Simulation summary

We ran DFT-PBEsol on Pt6ZnGa (Cmmm, #65) and found that its formation energy is -0.30 eV/atom. When Cd2HgS2Te (P3m1, #156) is calculated with DFT-PBEsol (remark: doubtful: two programs disagree under PBEsol), the mean lattice thermal conductivity at 300 K is 1.834 W/(m K), the lattice thermal conductivity across the c axis at 300 K is 2.099 W/(m K), the lattice thermal conductivity along the c axis at 300 K is 1.306 W/(m K) and the mean lattice thermal conductivity at 300 K with a single isotope of each element is 1.850 W/(m K). We ran DFT-PBEsol on Ir2Ag5 (C2/m, #12) and found that its bulk modulus is 151 GPa. We ran DFT-r2SCAN on ScKS2 (R-3m) and found that its formation energy is -2.04 eV/atom.